Q: What does r2SCAN+rVV10 give for C10H10N2O8S2Zn in P-1?
A: The bulk modulus B0 is 22 GPa.

Task: estimate the r²SCAN result for La2Ni2GeP in P-6m2.
Answer: bulk modulus B0 102 GPa

Task: estimate the r²SCAN result for CaMgCuGa in C2/m.
Answer: bulk modulus B0 49 GPa

Q: What does r2SCAN+rVV10 give for BaYAgS3 in P21/m?
A: The bulk modulus B0 is 54 GPa.

Task: estimate the r²SCAN result for Sc6As2S in C2/m.
Answer: bulk modulus B0 83 GPa

Q: What does r²SCAN give for Ca6Pt5Ag in Cmmm?
A: The bulk modulus B0 is 72 GPa.

Q: What does r²SCAN give for TlTcF6 in R-3m?
A: The bulk modulus B0 is 20 GPa.

Task: estimate the r²SCAN result for LuIrSi in Pnma.
Answer: bulk modulus B0 168 GPa

Q: What does r²SCAN give for Y2Co2Ga in C2/c?
A: The bulk modulus B0 is 84 GPa.

Task: estimate the r²SCAN result for Sr2ZrIrO6 in Fm-3m.
Answer: bulk modulus B0 185 GPa

Q: What does r²SCAN give for LaIn3S6 in P21/m?
A: The bulk modulus B0 is 68 GPa.

Task: estimate the r2SCAN+rVV10 result for RbK2BiSe3 in P213.
Answer: bulk modulus B0 17 GPa